Calculated properties

According to DFT-HSE06, WRu₃CoSi₅ in P4mm ((001)-plane biaxial strain: -2.4%) has a density of states within about 0.2 eV of the Fermi level of 0.359 states/eV per atom, an energy relative to the unstrained cell of 25.12 meV/atom and a mean in-plane stress, positive in tension of -13.77 GPa.
According to DD-r²SCANH, C₂H₆Zn in P2₁/c has a calculated smallest direct gap of 7.300 eV.